Computed values

## VB on ZnO(000-1)
DFT-r2SCAN results
interface energy: -0.08 J/m²

## hexagonal NbSe$_{2}$ (0001)/cubic Si (111)
r2SCAN+rVV10 results
shortest distance across: 2.34 Å

## MoNi3 on AlP(001)
DFT-r2SCAN results
interface energy: 0.79 J/m²

## crystalline RuTa deposited on ZrO$_{2}$, interfacial oxygen 4.5 nm⁻²
r2SCAN with HSE06 band edges results
remark: a learned potential made the glass; doubtful
hole barrier: 3.753 eV

## cubic La (111)/cubic ScPt (110)
r2SCAN+rVV10 results
work of separation: 2.13 J/m²
shortest distance across: 2.88 Å
contact potential: -0.31 eV

## tetragonal GeO$_{2}$ (100)/orthorhombic SnS (100)
r2SCAN+rVV10 results
work of separation: 0.37 J/m²
shortest distance across: 2.87 Å
interface dipole: 1.25 eV

## orthorhombic Pd$_{7}$Se$_{4}$ (010)/TiSi$_{2}$ (010) (Fddd)
r2SCAN+rVV10 results
work of separation: 2.79 J/m²
shortest distance across: 2.26 Å
contact potential: 0.72 eV

## P213 PdGa(100) on Fm-3m ScS(100)
r2SCAN+rVV10 results
work of separation: 1.32 J/m²
shortest distance across: 2.52 Å
contact potential: 1.79 eV

## Ta3Tc on amorphous Al2O3
r2SCAN with HSE06 band edges results
remark: a learned potential made the glass; doubtful
hole barrier: 4.562 eV

## P4/mbm Hf3Si2(100) on P42/mnm SnO2(100)
r2SCAN+rVV10 results
shortest distance across: 1.79 Å
interface dipole: -2.04 eV

## anti-Ruddlesden–Popper Ca$_{4}$Bi$_{2}$O (001)/antiperovskite K$_{3}$AuO (100)
r2SCAN+rVV10 results
shortest distance across: 2.09 Å

## β-NaFeO2-structured MgSiN$_{2}$ (100)/TiN (001) interface
r2SCAN+rVV10 results
remark: this method failed its lab check
work of separation: 1.55 J/m²
work of adhesion (at most twice the metal's surface energy): 1.55 J/m²
contact angle: 97 degrees

## Si (001)/WSi$_{2}$ interface, with La segregation
r2SCAN with HSE06 band edges results
remark: this method failed its lab check
electron barrier: 0.34 eV
hole barrier: 0.78 eV

## Zn$_{0.0625}$Mg$_{0.9375}$S$_{0.4375}$Te$_{0.5625}$–ZnTe heterointerface grown on ZnTe(001)
HSE06 + spin-orbit coupling results
electron barrier from the first layer into the second: 0.016 eV
hole barrier from the first layer into the second: -0.849 eV
computed first layer's gap: 2.823 eV
computed second layer's gap: 1.989 eV

## cuprite Cu$_{2}$O (110)/orthorhombic InOF (101) heterojunction
r2SCAN+rVV10 with HSE06 band edges results
valence offset (film less substrate): 2.43 eV
conduction offset (film less substrate): 1.24 eV

## fluorite-structured ThO$_{2}$ (111)/Na (110) interface
r2SCAN+rVV10 with HSE06 band edges results
electron barrier: 1.23 eV

## ZrVSi on GaP(110)
r2SCAN with HSE06 band edges results
remark: this method failed its lab check
electron barrier: 1.20 eV
hole barrier: 1.03 eV

## Lu$_{0.6}$Hf$_{0.4}$O$_{1.7}$/GaN heterojunction
DFT-r2SCAN results
remark: a learned potential made the glass
insulator density: 9.314 g/cm³
insulator's optical permittivity: 3.840

## crystalline PtV deposited on Al$_{2}$O$_{3}$
DFT-r2SCAN results
remark: a learned potential made the glass
work function of the parted electrode: 4.562 eV
unrelaxed work of separation: 2.838 J/m²

## C (111) (diamond type)/Pb (111) interface
r2SCAN+rVV10 with HSE06 band edges results
electron barrier: 3.80 eV

## MgSi3 on amorphous HfO2
DFT-r2SCAN results
remark: a learned potential made the glass; this method failed a lab check: effective work function on HfO₂
effective work function: 3.365 eV

## InAlP (In fraction 0.3125)–In$_{0.25}$Al$_{0.5625}$Ga$_{0.1875}$As$_{0.3125}$P$_{0.6875}$ heterointerface grown on GaAs(001)
HSE06 + spin-orbit coupling results
electron barrier from the first layer into the second: 0.128 eV
hole barrier from the first layer into the second: -0.249 eV
computed first layer's gap: 2.087 eV
computed second layer's gap: 1.966 eV

## β-(Al$_{0.25}$Ga$_{0.75}$)$_{2}$O$_{3}$–β-AlIn$_{0.25}$Ga$_{0.75}$O$_{3}$ heterointerface grown on β-Ga$_{2}$O$_{3}$(010)
a dielectric-dependent hybrid + spin-orbit coupling results
remark: this method failed a lab check: barrier for holes
hole barrier from the first layer into the second: 0.142 eV

## perovskite YScO$_{3}$ (001)/orthorhombic SrRuO$_{3}$ (100)
r2SCAN+rVV10 results
remark: this method missed its lab check
electronic permittivity of the film along the normal: 4.44